Simulation summary

Compound, Space group, Method, Reflectance (450 nm) [%], Reflectance (550 nm) [%], Reflectance (633 nm) [%], Reflectance (650 nm) [%]
Ti3SiN2, No. 194, DFT (r2SCAN), 53, 61, 68, 69